DFT results

Formula & Symmetry & Case & Method & Remark & Result \\
\hline
cyclic CH(SiCl$_{3}$)CHCHCHCH adsorbed on Si-terminated NiSi$_{2}$(111) & - & - & rev-vdW-DF2 & - & ZPE change on adsorption 0.02 eV; Bader net charge Q$_{ads}$ -1.01 e; ΔΦ$_{ads}$ at an area of 1.15 nm² per adsorbate -0.02 eV; harmonic ν$_{max}$ of the adsorbate 3105 1/cm \\
wurtzite Al$_{0.75}$Sc$_{0.25}$N in which Be replaces 2.08% of the cations and O replaces 2.08% of the anions & - & zero pressure, one Al$_{35}$Sc$_{12}$BeN$_{47}$O SQS & hybrid DFT (HSE06) & - & static dielectric constant in the c-plane, strain-clamped 8.83; clamped static relative permittivity along the c axis 11.89 \\
amorphous In-Zn-O with In:Zn = 1:5 & - & Zn atom (bonded to 5 O at 1.95 to 2.24 Å), defect-free, melt-quenched sample 2 & DFT (r2SCAN) & such values missed their lab check; a learned potential made the glass & ⁶⁷Zn quadrupolar coupling constant C_Q -18.0 MHz; η$_{Q}$ 0.70 \\
β-Si$_{3}$N$_{4}$ & P6$_{3}$/m, hexagonal & silicon-site vacancy next to a substitutional oxygen impurity at the nitrogen site (VSi–ON), charge q = -3, host site N (CN 3, d(N–Si) = 1.73 Å) & DFT (r2SCAN) & such values missed their lab check; the frozen core may make Si's shifts 10 to 20% too large & Si 2p binding energy shift from the defect-free crystal in the initial-state approximation, for one atom 2.2 Å from the defect centre (lower value of 2 site types at this distance) -1.07 eV; initial-state Si 2p core-level binding energy shift relative to the pristine crystal for an atom 2.2 Å from the defect center (higher value of 2 inequivalent site types at that distance) -1.01 eV; initial-state E$_{B}$(defective) − E$_{B}$(pristine) for Si 2p, averaged over 2 atoms 3.0 Å from the defect center -2.40 eV; initial-state ΔBE(Si 2p) vs. defect-free crystal (single atom at r = 3.4 Å from defect center) -2.29 eV; initial-state E$_{B}$(defective) − E$_{B}$(pristine) for Si 2p, averaged over 2 atoms 3.7 Å from the defect center -2.35 eV \\
NO adsorbed at the bare (101) facet of anatase-phase TiO$_{2}$ & - & molecular adsorbate, areal density 0.86 nm⁻² & HSE06-D3//r2SCAN+rVV10 & not checked against measurements & adsorption energy E$_{ads}$ (negative = exothermic) -0.37 eV \\
clean (110) surface of tungsten & - & C atom (bonded to H, N and C, and to W of the surface; one of 2 alike) of intact adsorbed imidazole, surface concentration Γ = 0.88 nm⁻² & RPBE ΔSCF on r2SCAN+rVV10 geometries & its lab check passed, but had no case like this & C 1s BE (vs. E$_{F}$, one-point calibration to experiment) 284.69 eV \\
hexagonal La2O3 & P-3m1 & vacancy of La next to interstitial H, in its lowest form at each charge & hybrid DFT (HSE06) & not checked against measurements & charge-state -2 relaxation volume, Fermi level pinned to the valence band edge 7.5 Å^3; Ω$_{rel}$ for q = -2 with E$_{F}$ at the conduction-band minimum 5.8 Å^3; formation energy shift per percent of tensile biaxial (001) strain, q = -2, at E$_{F}$ = E$_{V}$ -88 meV/%; dE_f/dε for uniaxial stress ∥ [100] (ε > 0 in tension, q = -2, E$_{F}$ = E$_{VBM}$, min. over orientations) -22 meV/%; maximum strain derivative of the defect formation energy over orientations, uniaxial tension along [100], charge state -2, Fermi level at the VBM -1 meV/% \\
clean (110) surface of molybdenum & - & Al atom (in C2H6Al; bonded to 2 C, and to 3 Mo of the surface) of reacted AlMe2Cl (split into C2H6Al (on Mo) and Cl (on Mo)), surface concentration Γ = 0.89 nm⁻² & PBEsol ΔSCF on r2SCAN+rVV10 geometries & not checked against measurements; other products may be lower & shift in Al 2p3/2 binding energy from that of Al bonded to 2 C and Cl in gas-phase dimethylaluminum chloride (DMAC), after adding the surface's pre-adsorption work function -3.38 eV \\
rhombohedral LaAlO$_{3}$ & R$\bar{3}$c, rhombohedral & oxygen-site vacancy (VO), ground-state configuration in each charge state & hybrid DFT (HSE06) & rough, as the host's stress is far from linear; the supercell may bias an open shell's anisotropy; not checked against measurements & formation energy shift per percent of tensile biaxial (001) strain, q = +1, at E$_{F}$ = E$_{V}$ 25 meV/%; dE_f/dε for uniaxial stress ∥ [100] (ε > 0 in tension, q = +1, E$_{F}$ = E$_{VBM}$, min. over orientations) -29 meV/%; maximum strain derivative of the defect formation energy over orientations, uniaxial tension along [100], charge state +1, Fermi level at the VBM 23 meV/% \\
bare copper(111) & - & reaction C4H10O3P* + H2 → BuPO3H2 + H* at a full inhibitor layer of butylphosphonic acid (bound by BuPO3H2 → PC4H10O3* + ½ H2; 5.4 per nm²), supercell area of 1.48 nm² & optB88-vdW//r2SCAN+rVV10 & r2SCAN+rVV10 missed its lab check on layers' densities and losses; the saddle may be that of another motion; the top comes before the co-reactant splits & TS energy relative to separated reactants 0.97 eV \\
amorphous InGaZnO4 (cooled at 270 K/ps) & - & Ga atom (neighbours O at 1.86, 1.90 and 1.91 Å; H at 1.67 and 2.05 Å; nearest metal Zn at 3.17 Å; 1.67 Å from the defect) at an O vacancy holding two H (charge 0; as two H on metals; the missing O was bonded to 1 In, 1 Ga and 2 Zn; nearest metals Ga at 1.8 Å, Zn at 2.0 Å, In at 2.2 Å, Zn at 2.3 Å and In at 3.6 Å) & HSE06 on r2SCAN geometries & such values missed their lab check; a learned potential made the glass & quadrupole interaction constant C_Q of the ⁷¹Ga nucleus 23.4 MHz; η$_{Q}$ 0.18 \\
a shorted capacitor of tetragonal (P4mm) KNbO3 (001) between Ru-ended RuAl(001) electrodes & - & 17 cation planes thick, ending in NbO2, CsCl-type RuAl strained to fit the film, abrupt single-domain model & LDA on r2SCAN+rVV10 geometries & not checked against measurements; the electrode is strained by up to 5.8%; sensitive to the k-mesh; carriers spilled into the film in r2SCAN+rVV10, so barriers and fields reflect a pinned band edge, not the interface & normal component of the electric field within the film (negative if directed against the polarisation) -2.2 MV/cm \\
4H-SiC & - & substitutional silver impurity at the carbon site (AgC), 4H, C(h) site, q = +3 & hybrid DFT (HSE06) & from a small supercell, whose images affect the defect strongly & d_Ag–Si (3 nearest Si) 2.31 Å; Ag–Si bond-stretching stiffness for each of the 3 Si atoms closest to Ag 10.2 eV/Å²; Ag–Si distance (4th nearest Si atom) 2.31 Å; bond-stretching force constant k between Ag and its 4th closest Si atom 10.2 eV/Å² \\
Al(C2H5)2Cp adsorbed on Al/Sc-terminated Al3Sc(111) & - & - & detailed balance with unit sticking on optB88-vdW//rev-vdW-DF2 & the same calculation in rev-vdW-DF2 missed its lab check on binding energies & desorption rate constant at 200 °C, log10(k/s⁻¹) 3.3; desorption rate constant at 300 °C, log10(k/s⁻¹) 6.1; desorption rate constant at 400 °C, log10(k/s⁻¹) 8.1 \\
water-solvated [WF$_{5}$(H$_{2}$O)] complex & - & octahedrally coordinated, doublet spin state & ωB97M-V/SMD//B3LYP-D4 with no outer waters & - & IAO net charge q(W) 2.27 e; average IAO charge per F ligand -0.51 e; IAO charge on the water ligand 0.28 e; maximum hydrogen IAO charge 0.470 e; spin population ρ$_{s}$(W) 0.86 \\
third intermediate in the aqueous cleavage of the Si-N bond of Si(NH2)2F-NHSiH3 (a cluster model of silicon nitride) by water (helped by F⁻) & - & 3 further explicit waters, etchant at 1 mol/L, associative path; at this point: adduct & B3LYP-D4/C-PCM & - & Si–N_LG distance (LG: leaving group) 2.053 Å; internuclear separation R(Si–O) of the new bond 1.592 Å; bond angle between the newly attached and departing groups 90 ° \\
gaseous SeH(NHMe) & - & name: hydrido(methylamido)selenium & binary-encounter-Bethe (BEB) theory on Hartree-Fock orbitals with an ωB97M-V threshold & not checked against measurements & total ionization cross section at an incident electron energy of 10 eV 0.214 Å²; total ionization cross section at an incident electron energy of 12 eV 0.795 Å²; total ionization cross section at an incident electron energy of 15 eV 1.94 Å²; total ionization cross section at an incident electron energy of 20 eV 4.03 Å²; total ionization cross section at an incident electron energy of 30 eV 6.96 Å²; total ionization cross section at an incident electron energy of 50 eV 9.22 Å² \\
gaseous MoCpCl(CO) & - & name: carbonylchloro(cyclopentadienyl)molybdenum & r2SCAN-D4//ωB97X-D3(BJ) & not checked against measurements & vertical ionisation energy (VIE) 7.38 eV; vertical electron affinity (VEA) 1.20 eV; adiabatic electron affinity E$_{ea}$ 1.49 eV; anion vertical electron detachment energy (VEDE) 1.78 eV \\
rhombohedral MoS$_{2}$ & - & titanium in an interstitial position ($\mathrm{Ti_{i}}$) & r2SCAN+rVV10 & - & Bader charge of the Ti atom in charge state +2 1.53 e \\
(21$\bar{3}$4)-twin boundary in A3-structured Ru & - & - & RPBE & not checked against measurements & W$_{sep}$ (work of separation) 4.08 J/m² \\
Si & - & gallium on a lattice site next to boron on a lattice site (GaSi–BSi), charge -1, spin 1/2, about C3v symmetry, nucleus: Si with 4 Si at 2.36 to 2.40 Å, 3.63 Å from the atom with the most spin, mean of 3 alike & hybrid DFT (HSE06) & probably depends on the cell's size & Voronoi spin population of the atom 0.043 electrons; N$_{s}$↑ − N$_{s}$↓ in the atom's PAW sphere 0.003 electrons; p-orbital spin population in the atom's PAW sphere 0.019 electrons; atomic d spin population ρ$_{d}$ (PAW sphere) 0.001 electrons \\
wurtzite-structure (B4) CoO(0001) with 5.7 bridging OH per nm², standing in for the native oxide of cobalt & - & bis(ethylcyclopentadienyl)ruthenium adsorbed on a full inhibitor layer of butanethiol (bound by BuSH + OH* → C4H9S* + H2O; 5.7 per nm²), less one molecule per cell,, 10 Pa gas pressure, 1.40 nm² cell & transition-state theory on rev-vdW-DF2//r2SCAN+rVV10 & not checked against measurements; this method nearly closes the oxide's gap; with estimated vibrations & log10(equilibrium coverage) of the molecularly adsorbed species at 250 °C, as a fraction of sites and with reactions neglected -10.2 \\
clean W(110) compared with amorphous SiO$_{2}$ with an OH density of 4.1 nm⁻² & - & initial uptake of dichlorobis(cyclopentadienyl)hafnium after the inhibitor (dimethylamino)trimethylsilane (100 Pa; a full layer wherever it stays), 10 Pa precursor partial pressure & transition-state theory on r2SCAN+rVV10 (no better than guessing on published processes) & this method missed its lab check on sticking probabilities; first steps on ideal surfaces, not a film's selectivity; one patch of a glass that a learned potential made; the reference surface relaxed to a lower form; the slab has a lower form; this approach missed its lab check on selectivity; uptake on SiO2 may be too high; uptake on W(110) is rough & log10 of the uptake rate ratio of W(110) to SiO$_{2}$ at 150 °C 25.5; log10 of the uptake rate ratio of W(110) to SiO$_{2}$ at 250 °C 20.9 \\
Rh2Si & Pnma & - & r2SCAN with spin–orbit coupling & not checked against measurements & total EPC strength λ 0.505; transport e-ph coupling strength in the a direction, λ$_{tr}$,a 0.514; transport e-ph coupling strength in the b direction, λ$_{tr}$,b 0.500; λ$_{tr}$,c 0.509; Allen-Dynes logarithmic average phonon frequency 17.2 meV \\
dissociation of an isolated CClBr$_{3}$ molecule into CBr$_{3}$ and Cl⁻ upon capture of a free electron & - & - & ωB97M-V//ωB97X-D3(BJ) & not checked against measurements & minimum energy thermochemically required for the reaction at 0 K -0.64 eV \\
amorphous In-Ga-O with In:Ga = 2:1 & - & In atom (neighbours O at 2.15, 2.17, 2.21, 2.30, 2.42, 2.46 and 2.58 Å; nearest metal In at 3.08 Å; 4.04 Å from the defect) at an O vacancy (charge +1; the missing O was bonded to 4 In; nearest metals In at 1.9 Å, In at 2.1 Å, In at 2.3 Å, In at 2.5 Å and Ga at 3.4 Å) & HSE06 on r2SCAN geometries & not checked against measurements; a learned potential made the glass; it may ionize in a larger cell; this method's Ga and In couplings were 30 to 70% too small in two measured radicals; the isotropic part lacks core polarization; this form is never the stable one in HSE06 & a$_{iso}$(¹¹⁵In) 174 MHz; principal ¹¹⁵In hyperfine coupling constant of least magnitude 173 MHz; principal value of A(¹¹⁵In) with the second-largest magnitude 174 MHz; ¹¹⁵In hyperfine interaction along the principal axis of strongest coupling 175 MHz \\
Ir & Fm$\bar{3}$m, cubic & $\mathrm{He_{i}}$ diffusion, at 1 bar He, assuming a dilute solution and no compound formation & r2SCAN+rVV10 + harmonic transition-state theory on rescaled r2SCAN geometries and vibrations & not checked against measurements & log10 permeability in atoms/(m·s) at 100 °C -76.9; log10 permeability in atoms/(m·s) at 400 °C -35.3; log10 permeability in atoms/(m·s) at 800 °C -16.1 \\
amorphous In-Ga-O with In:Ga = 3:1 & - & In atom (bonded to 5 O; 3.52 Å from the defect) at an O vacancy holding two H (charge +2; as one H on metal and a hydroxyl; the missing O was bonded to 3 In; nearest metals In at 1.8 Å, In at 2.2 Å, In at 2.3 Å, In at 3.7 Å and In at 3.7 Å) & DFT (r2SCAN) & not checked against measurements; a learned potential made the glass; without the cell's charged background, about 0.2 eV higher per unit of positive charge; with the core hole its sign may differ & In 1s binding energy shift in the initial-state approximation, relative to the In mean in the pristine film 0.05 eV; initial-state indium 1s core-electron binding energy minus that of the same atom without the defect 0.27 eV \\
near-interface O vacancy in Si$_{4}$O$_{5}$N$_{2}$/Si(001) & - & 0.3 Å into the amorphous Si4O5N2 from interface 1, total charge 0, reaction: Si-Si + HF → Si-F + H-Si & DFT (r2SCAN) & one path at one site in one model; the reactants have a lower arrangement; only H's modes are counted; not checked against measurements & ZPE correction to E$_{a}$,fwd with ordinary hydrogen (protium) -0.108 eV; zero-point energy of the transition state minus that of the reactant state, with deuterium -0.077 eV; ΔZPE‡_rev (H) -0.091 eV; zero-point vibrational energy correction to the reverse activation barrier, deuterium isotope -0.064 eV; ZPE(final state) − ZPE(initial state), H isotope -0.018 eV; zero-point energy correction to the reaction energy, with deuterium -0.012 eV \\
a-HfO$_{2}$ with an OH site density of 6.7 sites/nm² & - & reaction O-[C3H9Si]* + HfCl4 → O-HfCl3* + [C3H9Si]Cl at a full inhibitor layer of (dimethylamino)trimethylsilane (bound by SiMe3(NMe2) + H* → SiC3H9* + C2H7N; 2.5 per nm²), 10 Pa gas pressure, 1.19 nm² cell & transition-state theory on ωB97M-V//r2SCAN+rVV10 & not checked against measurements; one patch of a glass that a learned potential made; with estimated vibrations & log₁₀ of the net reaction rate per surface site (s⁻¹) at 150 °C, side reactions ignored -0.9; log₁₀ of the net reaction rate per surface site (s⁻¹) at 250 °C, side reactions ignored 1.7; log₁₀ of the net reaction rate per surface site (s⁻¹) at 350 °C, side reactions ignored 1.6 \\
Al(N(CH$_{3}$)$_{2}$)2(SiH$_{3}$) + HN(CH$_{3}$)$_{2}$ product channel of the gas-phase Al(N(CH$_{3}$)$_{2}$)3 + SiH$_{4}$ reaction & - & - & transition-state theory with Eckart tunneling on PW6B95-D3(BJ)//ωB97X-D3(BJ) & not checked against measurements & log10 of the bimolecular rate constant in cm³/(molecule·s) at 100 °C (high-pressure limit) -26.3; log10 of the bimolecular rate constant in cm³/(molecule·s) at 200 °C (high-pressure limit) -23.5; log10 of the bimolecular rate constant in cm³/(molecule·s) at 300 °C (high-pressure limit) -21.5; log10 of the bimolecular rate constant in cm³/(molecule·s) at 400 °C (high-pressure limit) -20.1 \\
sinoite (Si$_{2}$N$_{2}$O) & - & nitrogen-on-oxygen antisite (NO), ground-state configuration in each charge state & DFT (r2SCAN) & the supercell may bias an open shell's anisotropy; not checked against measurements & lowest principal elastic dipole moment at charge 0 (positive sign: defect expands the lattice) 1.4 eV; middle principal value of the elastic dipole tensor P$_{ij}$ at q = 0 (positive = expands the crystal) 2.9 eV; highest principal component of the elastic dipole tensor, P$_{max}$ (charge state 0, positive for expansion of the host) 4.0 eV \\